With DFT (r2SCAN), we obtain for fcc Cu symmetric tilt Σ5 (310)/[001] GB with W solute (substituting for Cu 2.1 Å from the boundary plane, one solute atom per 0.81 nm²) (remark: this method missed its lab check) a segregation energy ΔE_seg from a bulk Cu substitutional site (negative if bound) of -0.35 eV.